First-principles data

- aqueous conversion of [Cd(SO4)(H2O)5] (octahedral, singlet, ligand bound by 1 sulfuryl O) to [Cd(SO4)(H2O)4] (trigonal bipyramidal, singlet, ligand bound by 1 sulfuryl O), balanced by liquid water; ligand, in any protonation state: sulfate: r2SCAN-D4/SMD//B3LYP-D4 with no outer waters (remark: not checked against measurements) standard ΔG at 25 °C 17.4 kJ/mol
- aqueous conversion of [Ni(NO3)(H2O)5]⁺ (octahedral, triplet, ligand bound by 1 O) to [Ni(NO3)(H2O)4]⁺ (octahedral, triplet, ligand bound by 2 O), balanced by liquid water; ligand, in any protonation state: nitrate: PBE0-D3(BJ)/SMD//B3LYP-D4 with no outer waters (remark: not checked against measurements) standard ΔG at 25 °C 9.5 kJ/mol
- aqueous conversion of [Ru(NO3)(H2O)5]⁺ (octahedral, singlet, ligand bound by 1 O) to [Ru(NO3)(H2O)4]⁺ (octahedral, singlet, ligand bound by 2 O), balanced by liquid water; ligand, in any protonation state: nitrate: PBE0-D3(BJ)/SMD//B3LYP-D4 with no outer waters (remark: not checked against measurements) standard ΔG at 25 °C 16.4 kJ/mol
- aqueous conversion of [Fe(CN)2(H2O)4]⁺ (octahedral, sextet, ligand bound by 2 C) to [Fe(CN)(HCN)(OH)(H2O)3]⁺ (octahedral, sextet, ligand bound by 1 C and 1 N, protonated at C), balanced by liquid water; ligand, in any protonation state: cyanide: LC-ωPBE-D3(BJ)/SMD//B3LYP-D4 with no outer waters (remark: not checked against measurements) standard ΔG at 25 °C -10.7 kJ/mol
- aqueous conversion of [Ga(C6H4O2)(H2O)4]⁺ (octahedral, singlet, ligand bound by 2 phenolic O) to [Ga(C6H5O2)(OH)(H2O)4]⁺ (octahedral, singlet, ligand bound by 1 phenolic O, protonated at phenolic O), balanced by liquid water; ligand, in any protonation state: catecholate: PBE0-D3(BJ)/SMD//B3LYP-D4 with no outer waters (remark: not checked against measurements) standard ΔG at 25 °C 32.5 kJ/mol
- the aqueous conversion of [WO(HO2)(H2O2)(O2)(OH)] (roughly pentagonal bipyramidal, singlet, ligand bound by 3 O and 2 OH, protonated at O and coordinated O ×2) to [WO(HO2)2(O2)(H2O)] (pentagonal bipyramidal, singlet, ligand bound by 4 O and 1 OH, protonated at O and coordinated O), balanced by liquid water; ligand, in any protonation state: peroxide: LC-ωPBE-D3(BJ)/SMD//B3LYP-D4 with no outer waters (remark: not checked against measurements) standard ΔG at 25 °C 3.9 kJ/mol
- aqueous conversion of [In(C6H5O2)(H2O)5]²⁺ (octahedral, singlet, ligand bound by 1 phenolic O, protonated at phenolic O) to [In(C6H5O2)(H2O)6]²⁺ (pentagonal bipyramidal, singlet, ligand bound by 1 phenolic O, protonated at phenolic O), balanced by liquid water; ligand, in any protonation state: catecholate: r2SCAN-D4/SMD//B3LYP-D4 with no outer waters (remark: not checked against measurements) standard ΔG at 25 °C 17.4 kJ/mol
- the aqueous conversion of [Ta(HCO3)(OH)4(H2O)] (distorted octahedral, singlet, ligand bound by 1 O, protonated at O) to [Ta(CO3)(OH)3(H2O)] (octahedral, singlet, ligand bound by 2 O), balanced by liquid water; ligand, in any protonation state: carbonate: r2SCAN-D4/SMD//B3LYP-D4 with no outer waters (remark: not checked against measurements) standard ΔG at 25 °C -3.5 kJ/mol
- aqueous conversion of [Au(C2O4)(H2O)]⁻ (linear, singlet, ligand bound by 1 carboxyl O) to [Au(C2HO4)(OH)]⁻ (linear, singlet, ligand bound by 1 carboxyl O, protonated at carboxyl O), balanced by liquid water; ligand, in any protonation state: oxalate: PBE0-D3(BJ)/SMD//B3LYP-D4 with no outer waters (remark: not checked against measurements) standard ΔG at 25 °C 1.3 kJ/mol
- aqueous conversion of [Fe(C4H5O4)(OH)(H2O)4]⁺ (octahedral, sextet, ligand bound by 1 carboxyl O, protonated at carboxyl O) to [Fe(C4H5O4)(OH)(H2O)3]⁺ (octahedral, sextet, ligand bound by 2 carboxyl O, protonated at carboxyl O), balanced by liquid water; ligand, in any protonation state: succinate: PBE0-D3(BJ)/SMD//B3LYP-D4 with no outer waters (remark: not checked against measurements) standard ΔG at 25 °C 5.7 kJ/mol
- aqueous conversion of [Ni(C2H4NO2)2(H2O)2] (octahedral, triplet, ligand bound by 2 amine N and 2 carboxyl O) to [Ni(C2H4NO2)2] (square planar, singlet, ligand bound by 2 amine N and 2 carboxyl O), balanced by liquid water; ligand, in any protonation state: glycinate: r2SCAN-D4/SMD//B3LYP-D4 with no outer waters (remark: not checked against measurements) standard ΔG at 25 °C 29.2 kJ/mol
- aqueous conversion of [Si(C6H4NO2)(OH)4]⁻ (octahedral, singlet, ligand bound by 1 carboxyl O and 1 ring N) to [SiO(C6H4NO2)(OH)2]⁻ (tetrahedral, singlet, ligand bound by 1 carboxyl O), balanced by liquid water; ligand, in any protonation state: picolinate: LC-ωPBE-D3(BJ)/SMD//B3LYP-D4 with no outer waters (remark: not checked against measurements) standard ΔG at 25 °C 9.3 kJ/mol
- the aqueous conversion of [In(C6H5N3)(H2O)5]³⁺ (octahedral, singlet, ligand bound by 1 ring N, protonated at ring N) to [In(C6H5N3)(H2O)6]³⁺ (capped trigonal prismatic, singlet, ligand bound by 1 ring N, protonated at ring N), balanced by liquid water; ligand, in any protonation state: benzotriazole: ωB97M-V/SMD//B3LYP-D4 with 12 explicit outer waters and a learned potential's vibrations (remark: not checked against measurements; unsure by about 10 kJ/mol) standard ΔG at 25 °C 29.0 kJ/mol
- aqueous conversion of [Ce(HO2)2(H2O)5]²⁺ (distorted tricapped trigonal prismatic, singlet, ligand bound by 2 O and 2 OH, protonated at coordinated O ×2) to [Ce(HO2)2(H2O)4]²⁺ (dodecahedral, singlet, ligand bound by 2 O and 2 OH, protonated at coordinated O ×2), balanced by liquid water; ligand, in any protonation state: peroxide: r2SCAN-D4/SMD//B3LYP-D4 with no outer waters (remark: not checked against measurements) standard ΔG at 25 °C 4.3 kJ/mol
- aqueous conversion of [In(C6H8N3O2)(H2O)3]²⁺ (octahedral, singlet, ligand bound by 1 amine N, 1 carboxyl O and 1 ring N, protonated at ring N) to [In(C6H10N3O2)(OH)2(H2O)3]²⁺ (octahedral, singlet, ligand bound by 1 carboxyl O, protonated at amine N and ring N ×2), balanced by liquid water; ligand, in any protonation state: L-histidinate: LC-ωPBE-D3(BJ)/SMD//B3LYP-D4 with no outer waters (remark: not checked against measurements) standard ΔG at 25 °C 33.7 kJ/mol
- aqueous conversion of [Co(HPO4)(H2O)5] (octahedral, quartet, ligand bound by 1 phosphoryl O, protonated at phosphoryl O) to [Co(HPO4)(H2O)4] (square pyramidal, quartet, ligand bound by 1 phosphoryl O, protonated at phosphoryl O), balanced by liquid water; ligand, in any protonation state: phosphate: PBE0-D3(BJ)/SMD//B3LYP-D4 with no outer waters (remark: not checked against measurements; a structure keeps a stray imaginary mode) standard ΔG at 25 °C 13.6 kJ/mol
- aqueous conversion of [W(OH)2(H2O)4]²⁺ (octahedral, triplet) to [WO(H2O)5]²⁺ (octahedral, singlet), balanced by liquid water: ωB97M-V/SMD//B3LYP-D4 with 12 explicit outer waters and a learned potential's vibrations (remark: not checked against measurements; unsure by about 10 kJ/mol) standard ΔG at 25 °C 5.0 kJ/mol
- aqueous conversion of [FeCl2(H2O)4] (octahedral, quintet) to [FeCl2(H2O)3] (trigonal bipyramidal, quintet), balanced by liquid water: ωB97M-V/SMD//B3LYP-D4 with no outer waters (remark: not checked against measurements) standard ΔG at 25 °C -8.6 kJ/mol
- aqueous conversion of [InCl4(H2O)2]⁻ (distorted octahedral, singlet) to [InCl4(H2O)]⁻ (trigonal bipyramidal, singlet), balanced by liquid water: PBE0-D3(BJ)/SMD//B3LYP-D4 with no outer waters (remark: not checked against measurements) standard ΔG at 25 °C -8.9 kJ/mol
- aqueous conversion of [Fe(C2H4NO2)2(H2O)2]⁺ (octahedral, sextet, ligand bound by 2 amine N and 2 carboxyl O) to [Fe(C2H4NO2)(C2H5NO2)(OH)(H2O)2]⁺ (octahedral, sextet, ligand bound by 1 amine N and 2 carboxyl O, protonated at amine N), balanced by liquid water; ligand, in any protonation state: glycinate: PBE0-D3(BJ)/SMD//B3LYP-D4 with no outer waters (remark: not checked against measurements) standard ΔG at 25 °C 10.6 kJ/mol
- aqueous conversion of [Ta(HPO4)(OH)3(H2O)2] (distorted octahedral, singlet, ligand bound by 1 phosphoryl O, protonated at phosphoryl O) to [Ta(H2PO4)(OH)4(H2O)] (octahedral, singlet, ligand bound by 1 phosphoryl O, protonated at phosphoryl O ×2), balanced by liquid water; ligand, in any protonation state: phosphate: ωB97M-V/SMD//B3LYP-D4 with no outer waters (remark: not checked against measurements) standard ΔG at 25 °C -6.4 kJ/mol
- the aqueous conversion of [Hg(H2O)6]²⁺ (octahedral, singlet) to [Hg(H2O)7]²⁺ (capped octahedral, singlet), balanced by liquid water: PBE0-D3(BJ)/SMD//B3LYP-D4 with no outer waters (remark: not checked against measurements) standard ΔG at 25 °C 9.0 kJ/mol
- the aqueous conversion of [AsCl3] (trigonal pyramidal, singlet) to [AsCl3(H2O)] (seesaw, singlet), balanced by liquid water: PBE0-D3(BJ)/SMD//B3LYP-D4 with no outer waters (remark: not checked against measurements) standard ΔG at 25 °C 11.0 kJ/mol
- aqueous conversion of [Ti(C5H8NO2)(OH)3(H2O)] (distorted octahedral, singlet, ligand bound by 1 amine N and 1 carboxyl O) to [Ti(C5H8NO2)(OH)3] (trigonal bipyramidal, singlet, ligand bound by 1 amine N and 1 carboxyl O), balanced by liquid water; ligand, in any protonation state: L-prolinate: r2SCAN-D4/SMD//B3LYP-D4 with no outer waters (remark: not checked against measurements) standard ΔG at 25 °C 11.0 kJ/mol
- aqueous conversion of [VOF2(OH)(H2O)2] (distorted octahedral, singlet) to [VOF2(OH)(H2O)] (square pyramidal, singlet), balanced by liquid water: PBE0-D3(BJ)/SMD//B3LYP-D4 with no outer waters (remark: not checked against measurements) standard ΔG at 25 °C -4.2 kJ/mol
- aqueous conversion of [Hf(C2H5O7P2)(OH)(H2O)3] (pentagonal bipyramidal, singlet, ligand bound by 3 phosphoryl O, protonated at alcohol O and phosphoryl O) to [Hf(C2H6O7P2)(OH)2(H2O)] (octahedral, singlet, ligand bound by 1 alcohol OH and 2 phosphoryl O, protonated at coordinated alcohol O and phosphoryl O ×2), balanced by liquid water; ligand, in any protonation state: 1-hydroxyethane-1,1-diphosphonate: PBE0-D3(BJ)/SMD//B3LYP-D4 with no outer waters (remark: not checked against measurements) standard ΔG at 25 °C -5.7 kJ/mol
- the aqueous conversion of [FeCl3(H2O)3]⁻ (octahedral, quintet) to [FeCl3(H2O)]⁻ (tetrahedral, quintet), balanced by liquid water: ωB97M-V/SMD//B3LYP-D4 with 12 explicit outer waters and a learned potential's vibrations (remark: not checked against measurements; unsure by about 10 kJ/mol) standard ΔG at 25 °C 23.0 kJ/mol
- aqueous conversion of [Cu(C6H4NO2)(H2O)4]⁺ (octahedral, doublet, ligand bound by 1 carboxyl O and 1 ring N) to [Cu(C6H4NO2)(H2O)3]⁺ (square pyramidal, doublet, ligand bound by 1 carboxyl O and 1 ring N), balanced by liquid water; ligand, in any protonation state: picolinate: ωB97M-V/SMD//B3LYP-D4 with 12 explicit outer waters and a learned potential's vibrations (remark: not checked against measurements; unsure by about 10 kJ/mol) standard ΔG at 25 °C 2.0 kJ/mol
- aqueous conversion of [WO2(HPO4)(OH)(H2O)2]⁻ (distorted octahedral, singlet, ligand bound by 1 phosphoryl O, protonated at phosphoryl O) to [WO2(HPO4)(OH)]⁻ (trigonal bipyramidal, singlet, ligand bound by 2 phosphoryl O, protonated at phosphoryl O), balanced by liquid water; ligand, in any protonation state: phosphate: LC-ωPBE-D3(BJ)/SMD//B3LYP-D4 with no outer waters (remark: not checked against measurements) standard ΔG at 25 °C -10.3 kJ/mol
- aqueous conversion of [Hf(C3H6NO2)(OH)3(H2O)] (distorted octahedral, singlet, ligand bound by 1 amine N and 1 carboxyl O) to [Hf(C3H7NO2)(OH)4(H2O)] (octahedral, singlet, ligand bound by 1 carboxyl O, protonated at amine N), balanced by liquid water; ligand, in any protonation state: L-alaninate: LC-ωPBE-D3(BJ)/SMD//B3LYP-D4 with no outer waters (remark: not checked against measurements) standard ΔG at 25 °C 19.1 kJ/mol
- aqueous conversion of [Cu(CHN4)(H2O)4]⁺ (square pyramidal, doublet, ligand bound by 1 ring N) to [Cu(CHN4)(H2O)3]⁺ (square planar, doublet, ligand bound by 1 ring N), balanced by liquid water; ligand, in any protonation state: tetrazolate: r2SCAN-D4/SMD//B3LYP-D4 with no outer waters (remark: not checked against measurements) standard ΔG at 25 °C 15.3 kJ/mol
- aqueous conversion of [Fe(H2O)6]²⁺ (octahedral, quintet) to [Fe(H2O)5]²⁺ (trigonal bipyramidal, quintet), balanced by liquid water: LC-ωPBE-D3(BJ)/SMD//B3LYP-D4 with no outer waters (remark: not checked against measurements) standard ΔG at 25 °C 14.2 kJ/mol